DFT results

free-standing HfO2 slab (parent phase: polar orthorhombic Pca21, orientation: (010), cation layers: 6), polar axis along c, 1 H2O adsorbed on each surface per 26 Å² cell; r²SCAN+rVV10 (remark: not checked against measurements); effective coordination number (ECoN) of cation layer 1, counted from the surface (average of the two surfaces) 6.1; effective coordination number (ECoN) of cation layer 2, counted from the surface (average of the two surfaces) 6.8; effective coordination number (ECoN) of cation layer 3, counted from the surface (average of the two surfaces) 6.9
a free-standing (100) film of 6 cation layers cut from monoclinic (P21/c) Hf0.5Zr0.5O2, Hf and Zr in alternate planes, at +1.5% biaxial strain, bare; r²SCAN+rVV10 (remark: not checked against measurements); effective coordination number (ECoN) of cation layer 1, counted from the surface (average of the two surfaces) 5.1; effective coordination number (ECoN) of cation layer 2, counted from the surface (average of the two surfaces) 6.6; effective coordination number (ECoN) of cation layer 3, counted from the surface (average of the two surfaces) 6.7
slab model of the antipolar orthorhombic Pbca ZrO2 (100) surface (free-standing, 6 cation layers), H2O adsorbed on both surfaces at 3 per 27 Å² each, indexed to lattice parameters 10.1, 5.3 and 5.1 Å; r²SCAN+rVV10 (remark: not checked against measurements); effective coordination number (ECoN) of cation layer 1, counted from the surface (average of the two surfaces) 6.8; effective coordination number (ECoN) of cation layer 2, counted from the surface (average of the two surfaces) 6.8; effective coordination number (ECoN) of cation layer 3, counted from the surface (average of the two surfaces) 6.8